According to r²SCAN, a two-dimensional (2D) nanosheet of SnSe (+6% in-plane biaxial strain) (remark: doubtful: it relaxed to a cell whose proportions differ from the given one's by over 8%) has an avg. in-plane σ2D (tension > 0) of 1.779 N/m.